Formula; System; Theory; Remark; Result
(-111)-oriented monoclinic HfO2 after surface hydroxylation (2.3 × 10¹⁴ terminal and 2.3 × 10¹⁴ bridging OH groups/cm²); "C atom (bonded to H, O and 2 C; one of 4 alike) of intact adsorbed Hf(OiPr)4, surface coverage 0.57 nm⁻²"; r²SCAN ΔSCF on r²SCAN+rVV10 geometries; its lab check passed, but had no case like this; C 1s BE (vs. E_vac of the adsorbate-free surface, one-point calibration to experiment) 291.43 eV
Al2O3(1-102) (α phase, clean surface); "C atom (in C2H5S; bonded to 2 H, C and S) of reacted EtSH (split into C2H5S (on Al) and H (on O)), surface coverage 0.82 nm⁻²"; r²SCAN ΔSCF on r²SCAN+rVV10 geometries; "its lab check passed, but had no case like this; other products may be lower"; C 1s BE (vs. E_vac of the adsorbate-free surface, one-point calibration to experiment) 290.30 eV
β-Si3N4(0001) termination carrying 6.0 NH2 + 6.0 NH per nm²; "C atom (in a molecule with no bond to the surface; bonded to 3 H and C; one of 4 alike) of intact adsorbed SiH2(NEt2)2, surface coverage 0.67 nm⁻²"; HSE06 ΔSCF on r²SCAN+rVV10 geometries; its lab check passed, but had no case like this; C 1s BE (vs. E_vac of the adsorbate-free surface, one-point calibration to experiment) 289.27 eV
bare Mo(110) surface; "C atom (bonded to 3 H and C; one of 6 alike) of intact adsorbed 2,2,6,6-tetramethyl-3,5-heptanedione (enol), surface coverage 0.65 nm⁻²"; RPBE ΔSCF on r²SCAN+rVV10 geometries; its lab check passed, but had no case like this; C 1s binding energy (referenced to the Fermi level, calibrated to one measured line) 284.91 eV
silanol-terminated SiO2 (α-cristobalite, (101) face) with 4.9 single ≡Si–OH sites per nm²; "C atom (in C4H12NO3Si; bonded to 3 H and C; C-C 1.52 Å) of the adsorbed product of the step O-SiH2(NEt2)* + O3 → O-SiH2(NEtCHMe-OOOH)* (earlier: SiH2(NEt2)2 binds at O-H and loses NEt2 as HNEt2), surface coverage 0.61 nm⁻²"; r²SCAN ΔSCF on r²SCAN+rVV10 geometries; "its lab check passed, but had no case like this; the product may have lower forms"; C 1s BE (vs. E_vac of the adsorbate-free surface, one-point calibration to experiment) 290.08 eV